a-InGaZnO4, Ga atom (bonded to 4 O; 3.45 Å from the defect) at interstitial H (charge -1; as a hydroxyl; nearest metals Zn at 2.4 Å, Ga at 2.4 Å, Zn at 2.7 Å, In at 3.1 Å and In at 3.3 Å) / LAK on r²SCAN geometries (remark: such values missed their lab check; a learned potential made the glass; metals trap two of the electrons, and in HSE06 such forms are almost never as stable as charge +1; includes a lasting rearrangement of the glass) / quadrupole coupling C_Q of ⁷¹Ga -17.9 MHz